Formula	Symmetry	System	Functional	Remark	DSS [MHz]	Magnitude of the transverse zero-field splitting from dipolar spin-spin coupling alone [MHz]
4H-SiC	P63mc	As on Si's site next to a vacancy of Si, 4H polytype, charge -1, spin 1, on the quasi-cubic site of Si and the quasi-cubic site of Si, about C1 symmetry	r2SCAN on HSE06 geometries	such values missed their lab check; not corrected for spin contamination	-2477	633